Crystal  Space group  Case  Method  Remark  Result
beta-silicon nitride  -  nearest-neighbor P_Si–P_Si pair, -1 charge state, S = 1/2, symmetry close to C1  r2SCAN on HSE06 geometries  this charge is never the stable one  net spin magnetization summed over all N sites 0.32 electrons; net spin magnetization summed over all P sites 0.57 electrons; net spin magnetization summed over all Si sites 0.11 electrons
amorphous In-Ga-Zn oxide (In:Ga:Zn = 4:2:3)  -  O atom (bonded to 2 In and 1 Ga; 2.83 Å from the defect) at an O vacancy holding two H (charge 0; as two H on metals; the missing O was bonded to 3 In; nearest metals In at 2.0 Å, In at 2.2 Å, In at 2.3 Å, Ga at 3.0 Å and Zn at 3.1 Å)  r2SCAN  not checked against measurements; a learned potential made the glass; with the core hole its sign may differ  initial-state ΔBE(O 1s) vs. the O mean in the defect-free film -0.27 eV; O 1s binding energy shift in the initial-state approximation, relative to the same atom without the defect 0.10 eV
orthorhombic B2Ir2Sr  Fddd  structure optimized with r2SCAN, axes chosen so that c > b > a  r2SCAN + Boltzmann transport with a constant relaxation time  this method missed its lab check on Hall coefficients for a constant mean free path; the mean Hall coefficient's sign depends on the scattering that is assumed; so anisotropic that a polycrystal's value can lie far from the mean  normal Hall coefficient at 295 K (low field along a, negative for n-type conduction) 14.8 ×10⁻¹⁰ m³/C; weak-field ordinary Hall coefficient at 295 K with the magnetic field along the b axis -0.918 ×10⁻¹⁰ m³/C; low-field ordinary Hall coeff. (295 K, B ∥ c, n-type negative) -15.6 ×10⁻¹⁰ m³/C; ordinary Hall effect (OHE) coefficient averaged over orientations at 295 K (weak field, negative for electrons) -0.580 ×10⁻¹⁰ m³/C
tetragonal B2C2Lu  P4/mbm  cell and coordinates from the r²SCAN meta-GGA  PBEsol + Boltzmann transport with a constant mean free path  the same calculation in r2SCAN missed its lab check  apparent carrier concentration from the magnitude of the mean Hall coefficient at 295 K 2.38 ×10²² cm⁻³; Hall mobility μ_H at 295 K per nanometer of mean free path 1.75 cm² V⁻¹ s⁻¹
InGaZnO4 in the amorphous state  -  Ga atom (bonded to 5 O; 3.84 Å from the defect) at an O vacancy holding one H (charge +1; as H on metal; the missing O was bonded to 3 In and 1 Zn; nearest metals Zn at 1.8 Å, In at 2.1 Å, In at 2.4 Å, In at 2.5 Å and Ga at 3.6 Å)  HSE06 on r2SCAN geometries  such values missed their lab check; a learned potential made the glass; the sign means little, as η is near 1  C_Q (e²qQ/h) of ⁷¹Ga 15.6 MHz
Ga2O3 in the amorphous state  -  Ga atom (neighbours O at 1.83, 1.91, 1.97, 1.98 and 1.98 Å; nearest metal Ga at 2.72 Å; 4.62 Å from the defect) at an O vacancy (charge +1; the missing O was bonded to 3 Ga; nearest metals Ga at 1.7 Å, Ga at 2.1 Å, Ga at 2.4 Å, Ga at 2.6 Å and Ga at 3.3 Å)  r2SCAN  a learned potential made the glass; this form is never the stable one in HSE06  s-projected atomic spin population (PAW sphere) 0.002 electrons; p component of the local spin magnetization in the PAW sphere 0.002 electrons; spin-up minus spin-down d occupation in the atom's PAW sphere 0.001 electrons
a-InGaZnO (In:Ga:Zn = 5:1:3)  -  In atom (bonded to 6 O; 2.76 Å from the defect) at interstitial H (charge +1; as a hydroxyl; nearest metals Zn at 2.4 Å, In at 2.6 Å, Ga at 2.6 Å, In at 2.8 Å and In at 3.1 Å)  r2SCAN  not checked against measurements; a learned potential made the glass; without the cell's charged background, about 0.2 eV higher per unit of positive charge; with the core hole its sign may differ  initial-state ΔBE(In 1s) vs. the In mean in the defect-free film -0.01 eV; In 1s binding energy shift in the initial-state approximation, relative to the same atom without the defect 0.17 eV
zinc-blende GaSb  F-43m  B on Ga's site, in the growth that favours it most, with chemical potentials relative to the elements of 0 eV for B and -0.42 eV for Ga  r2SCAN+rVV10 with HSE06 band edges  an unsure finite-size correction; the defect may not keep this charge in a larger cell; not checked against measurements  formation energy in the -1 charge state with the Fermi level at the valence band maximum 2.84 eV